Simulation summary

crystal, system, functional, remark, result
bond-breaking step that turns adsorbed SiFI₂ into adsorbed SiI₂ plus fluorine adatom on Co/Si-terminated CoSi(100), -, optB88-vdW//rev-vdW-DF2, not checked against measurements, "reaction energy E_rxn, non-interacting separate adsorbates 0.24 eV"
"NiAl(110), terrace coverage 1.1 F/nm²", "etch step *NiF + *F → NiF2(g) (the Ni is an adatom, and takes F from the terrace), 0.92 nm² cell", r2SCAN+rVV10, not checked against measurements, reaction energy with the products still adsorbed -0.10 eV; ΔE_rxn with the product adsorbed in its lowest-energy form found -0.40 eV
Ru(CH₂CHCHCH₂)(ads) → Ru(ads) + CH₂CHCHCH₂(ads) on Ru(0001), -, RPBE//rev-vdW-DF2, this method puts whole depositions too far uphill, "reaction energy E_rxn, non-interacting separate adsorbates 0.12 eV"
reaction chain-C6* → CCCC* + C2* on Si-terminated C54-TiSi2(111), chain-C6: a chain of bare carbon atoms, r2SCAN+rVV10//rev-vdW-DF2, not checked against measurements; the surface itself rearranges, "reaction energy E_rxn, non-interacting separate adsorbates 0.81 eV"
reaction Ti(C6H6)* → Ti* + C6H6* on Al-terminated γ-TiAl(110), -, optB88-vdW//rev-vdW-DF2, this method puts whole depositions too far uphill, "reaction energy E_rxn, non-interacting separate adsorbates 1.84 eV"
amorphous Si3N4 with 4.3 NH2 and 4.3 NH per nm², "reaction Mo(CO)6 → Mo(CO)5* + CO at a full inhibitor layer of benzotriazole (bound by benzotriazole + NH2* → C6H4N3* + NH3; 3.4 per nm²), 1.16 nm² cell", r2SCAN+rVV10, not checked against measurements; its edge-sharing tetrahedra may be unusually reactive; one patch of a glass that a learned potential made; the slab has a lower form, reaction energy from the separated reactants to the adsorbed products 1.19 eV; reaction energy between isolated reactants and isolated products 1.30 eV
bond-breaking step that turns adsorbed Ti(NH)I₂ into adsorbed Ti(NH)I plus iodine adatom on N/Ti-terminated TiN(100), -, rev-vdW-DF2, this method puts whole depositions too far uphill, "reaction energy E_rxn, non-interacting separate adsorbates 0.84 eV"
reaction Al(N(CH3)2)2(iPr-amd)* → Al(N(CH3)2)(iPr-amd)* + N(CH3)2* on Al/Co-terminated CoAl(110), "iPr-amd: N,N'-diisopropylacetamidinate", RPBE//rev-vdW-DF2, this method puts whole depositions too far uphill, "reaction energy E_rxn, non-interacting separate adsorbates -0.90 eV"
a-Ta₂O₅ (4.7 OH/nm²), "reaction O-H* + MoO2Br2 → O-MoO2Br* + HBr, 1.27 nm² cell", ωB97M-V//r2SCAN+rVV10, not checked against measurements; one patch of a glass that a learned potential made; the product isn't quite the equation's; the slab has a lower form, reaction energy from the separated reactants to the adsorbed products -1.18 eV; reaction energy between isolated reactants and isolated products -0.91 eV
the reaction Al(CH3)I2* → Al(CH3)I* + I* on Mo(110), -, rev-vdW-DF2, this method puts whole depositions too far uphill; a bond is so stretched that an adsorbate may be little more than its pieces; a pose with a barely broken bond is lower; an adsorbate has partly split, "reaction energy E_rxn, non-interacting separate adsorbates -0.18 eV"
Cu2O(100) with 5.6 bridging OH per nm² (a model of copper's native oxide), "reaction CoCp(CO)2 → C7H4CoO2* + H* (by C-H scission; CoCp(CO)2 = dicarbonyl(cyclopentadienyl)cobalt), 1.43 nm² cell", r2SCAN+rVV10, not checked against measurements, "ΔE_rxn (separated reactants → adsorbed products, surface annealed) -0.99 eV"
reaction Ir(CH2CHCHCH2)(Cp)* → Ir(CH2CHCHCH2)* + (Cp)* on Ir(211), -, RPBE//rev-vdW-DF2, this method puts whole depositions too far uphill, "reaction energy E_rxn, non-interacting separate adsorbates -2.14 eV"
CH₃C(O)O* dissociation to CH₂C(O)O* + H* at the (211) surface of rhodium, -, optB88-vdW//rev-vdW-DF2, not checked against measurements, "reaction energy E_rxn, non-interacting separate adsorbates 0.35 eV"
SiO₂(101) in the α-cristobalite phase functionalized with Si-H groups at 4.9 nm⁻², "reaction Si-H* + BuSH → Si-SBu* + H2 (BuSH = butanethiol), 1.63 nm² cell", optB88-vdW//r2SCAN+rVV10, not checked against measurements, reaction energy from the separated reactants to the adsorbed products -0.91 eV; reaction energy between isolated reactants and isolated products -0.86 eV; energy cost of desorbing the volatile by-product 0.05 eV
"Ir(CH₂CHCH₂)(CO)(ads) → Ir(CO)(ads) + CH₂CHCH₂(ads) on IrSi(011) with Si termination, axes b < a < c", -, RPBE//rev-vdW-DF2, this method puts whole depositions too far uphill, "reaction energy E_rxn, non-interacting separate adsorbates -0.05 eV"
CH₂CH* + O* → C₂H₂* + OH* on Ni(111), -, RPBE//rev-vdW-DF2, not checked against measurements, "reaction energy E_rxn, non-interacting separate adsorbates -0.35 eV"